At the PBEsol level, YNbO4 (space group P2/c) shows an electron band mass of 1.80 mₑ.

At the PBE+D3(BJ) level, monoclinic InSe shows an electron band mass of 0.22 mₑ. When InSe (phase not stated) is measured, the electron mass is 0.143 m_e.

At the AM05 level, KNa2Nb3O9 (space group P3m1) shows an electron band mass of 0.80 mₑ.

At the PBE+D3(BJ) level, CsRbGeF6 (space group #216) shows an electron band mass of 0.70 mₑ.

At the AM05 level, Cs2NaAgF6 (space group #139) shows an electron band mass of 3.34 mₑ.

At the PBE+D3(BJ) level, a nanosheet of monoclinic As2Te3 (N = 2 layers) shows an electron band mass of 0.07 mₑ.

According to LDA, AgAlSSe (space group #9) has an electron band mass of 0.18 mₑ.

At the PBE+D3(BJ) level, a nanosheet of HfPtSSe3 (space group #6) (N = 2 layers) (remark: doubtful) shows an electron band mass of 0.52 mₑ.

At the r2SCAN+D3(BJ) level, In4Al2Se3S3 (space group #8) (remark: doubtful) shows an electron band mass of 0.37 mₑ.

According to PBE, Li4Zn3CdAs4 (space group #215) has an electron band mass of 0.03 mₑ.

According to r²SCAN, a sheet of Mo2S3Se (space group Pm) (1 layer) has an electron band mass of 0.47 mₑ.

At the PBE level, Li2CdGeO4 (space group #20) shows an electron band mass of 0.41 mₑ.

At the LDA level, Li4Br3Cl (space group #221) (remark: doubtful) shows an electron band mass of 0.39 mₑ.

At the r²SCAN level, a nanosheet of PbSiCS (space group #160) (number of layers: 1) (remark: doubtful: the differences between the cells may be largely numerical noise or rounding) shows an electron band mass of 0.23 mₑ.

At the PBE level, TiSnSe4O12 (space group #2) shows an electron band mass of 2.36 mₑ.

At the optB88-vdW level, Sc3AlIn2N6 (space group #12) shows an electron band mass of 0.56 mₑ.

According to rev-vdW-DF2, a nanosheet of Sn2SSe (space group #26) (N = 2 layers) has an electron band mass of 0.17 mₑ.

According to PBE+D3, BiBr3 (space group #162) has an electron band mass of 0.48 mₑ.

At the mBJ level, CsAu3S2 (space group #164) shows an electron band mass of 0.50 mₑ.

According to PBEsol, SnSiGe2O8 (space group #5) has an electron band mass of 0.53 mₑ.

According to r2SCAN+D3(BJ), a sheet of In2TeSe (space group R3m) (1 layer) has an electron band mass of 0.19 mₑ.

At the PBE+D3(BJ) level, 1T-HfSe2 (space group #164) (remark: doubtful: the gap is so narrow that the bands may be inverted) shows an electron band mass of 0.40 mₑ.

According to r²SCAN, Sn2GeSiO8 (space group #47) has an electron band mass of 0.24 mₑ.

According to PBE+D3(BJ), In4AlP5 (space group #82) has an electron band mass of 0.07 mₑ.